formula	space group	case	method	remark	result
Mg2Ni3In	P63/mmc	neutral In vacancy, 36-atom cell	DFT-PBEsol	-	DOS near E_F (about ±0.4 eV) 0.789 states/eV per atom
MgNi2AuN	P4/mmm	-	mBEEF	-	DOS near E_F (about ±0.4 eV) 0.556 states/eV per atom
In4AlN2As3	P1	neutral V_As center (site 1 of 3), 30-atom supercell	DFT-PBEsol	-	DOS near E_F (about ±0.4 eV) 0.167 states/eV per atom
MoSi2-type Au2Al	-	Pd_Al center, substitution level 1/9	DFT-r2SCAN	-	DOS near E_F (about ±0.4 eV) 0.260 states/eV per atom
Y2Cu2GeSn	P3m1	neutral V_Y center (site 1 of 2), 24-atom supercell	r²SCAN+SOC	-	DOS near E_F (about ±0.4 eV) 0.353 states/eV per atom
SrAg6In4	P3	Tl substituting for In (11-fold site), 1 in 12	DFT-r2SCAN	-	DOS near E_F (about ±0.4 eV) 0.373 states/eV per atom
ZrHf2Ta2Co	I-4m2	-	GAM	-	DOS near E_F (about ±0.4 eV) 1.082 states/eV per atom; spin polarization P close to the Fermi level 1.23 %
Ba3Ca	C2/m	-	DFT-r2SCAN	-	DOS near E_F (about ±0.4 eV) 1.614 states/eV per atom
TiMo3S4Se4	P3m1	P_S center (site 1 of 4), substitution level 1/16	HSE06+D3(BJ)	-	DOS near E_F (about ±0.4 eV) 0.084 states/eV per atom
Hf3Ti3TeS5Se6	P31m	pair in the middle configuration	rVV10	-	DOS near E_F (about ±0.4 eV) 0.307 states/eV per atom
Mg3La3Ir2Au	P31m	neutral Mg interstitial, 27-atom cell	vdW-DF-cx	-	DOS near E_F (about ±0.4 eV) 0.624 states/eV per atom
La2Pd2Cu	Immm	neutral V_La center, 40-atom supercell	DFT-HSE06	-	DOS near E_F (about ±0.4 eV) 0.578 states/eV per atom
Zr5C3Sn2	C2/m	N_C center (site 2 of 2), substitution level 1/9	DFT-r2SCAN	-	DOS near E_F (about ±0.4 eV) 0.324 states/eV per atom
Zr2PtPdAl2	P-6m2	neutral V_Pt center, 36-atom supercell	DFT-PBEsol	-	DOS near E_F (about ±0.4 eV) 0.587 states/eV per atom
WMo3P6As2	Cm	neutral W_As center (next to 3 Mo and 1 P), 36-atom supercell	r²SCAN+SOC	-	DOS near E_F (about ±0.4 eV) 0.242 states/eV per atom
NbS	P3m1	Cr_Nb center, substitution level 1/18	DFT-r2SCAN	-	DOS near E_F (about ±0.4 eV) 0.555 states/eV per atom; spin polarization P close to the Fermi level -1.45 %; total spin moment m_s of the cell 3.519 μ_B; largest local magnetic moment (spin contribution) 3.445 μ_B
HfTi3Mo4C8	P2/m	neutral Hf-on-Ti antisite (site 2 of 2), 32-atom cell	HSE12s	-	DOS near E_F (about ±0.4 eV) 0.252 states/eV per atom
BaMg2Ge2	I4/mmm	Li_Mg center, substitution level 1/10	DFT-PBEsol	-	DOS near E_F (about ±0.4 eV) 0.323 states/eV per atom
C15 NbCr2	Fd-3m	Mg substituting for Nb, 1 in 8	optB88-vdW	-	DOS near E_F (about ±0.4 eV) 0.939 states/eV per atom
VIr7	Fm-3m	neutral N_i center, 32-atom supercell	r²SCAN+D3(BJ)	-	DOS near E_F (about ±0.4 eV) 0.714 states/eV per atom
Y3ZrO	R-3m	-	r²SCAN+D3(BJ)-ATM	-	DOS near E_F (about ±0.4 eV) 1.129 states/eV per atom
Co7Ge3Si	P3m1	Cu_Co center (next to 6 Co, 2 Ge and 3 Si), substitution level 1/21	r²SCAN+rVV10	doubtful: the cells may differ in a second way, such as a distortion that only some of them made, so their differences needn't come from the stated change	DOS near E_F (about ±0.4 eV) 0.668 states/eV per atom; spin polarization P close to the Fermi level -33.59 %
Ru2Al3	I4/mmm	Si_Ru center, substitution level 1/10	DFT-r2SCAN	-	DOS near E_F (about ±0.4 eV) 0.292 states/eV per atom
W2C	P-31m	Cr_W center, substitution level 1/18	r²SCAN+rVV10	-	DOS near E_F (about ±0.4 eV) 0.552 states/eV per atom
HfTi3V2Ta4C10	Pm	-	DFT-PBEsol	-	DOS near E_F (about ±0.4 eV) 0.332 states/eV per atom; mixing enthalpy with respect to R3m Ti2VTa2C5 and R3m Hf2VTa2C5 7.400 meV/atom
RhCuAl2	Fm-3m	Pb_Al center, substitution level 1/16	DFT-PBEsol	-	DOS near E_F (about ±0.4 eV) 0.374 states/eV per atom
D022 VAl3	-	Ti_Al center (site 2 of 2), substitution level 1/27	HSE12s	-	DOS near E_F (about ±0.4 eV) 0.147 states/eV per atom
MnFe2Si	Fm-3m	Co_Si center, substitution level 1/8	vdW-DF2	-	DOS near E_F (about ±0.4 eV) 0.960 states/eV per atom; spin polarization P close to the Fermi level 58.40 %; total spin moment m_s of the cell 25.76 μ_B; largest local magnetic moment (spin contribution) 2.152 μ_B
WCr	Pm-3m	vanadium-on-tungsten substitution, doped with 25% vanadium	rVV10	-	DOS near E_F (about ±0.4 eV) 0.578 states/eV per atom
Ti3GaC	C2/m	Ta substituting for Ti (next to 1 C), 1 in 18	DFT-HSE06	-	DOS near E_F (about ±0.4 eV) 0.461 states/eV per atom
Au2InBi	P-6m2	-	r²SCAN+SOC	-	DOS near E_F (about ±0.4 eV) 0.368 states/eV per atom
Ba2AuSb	P4/mmm	-	r²SCAN+SOC	-	DOS near E_F (about ±0.4 eV) 0.337 states/eV per atom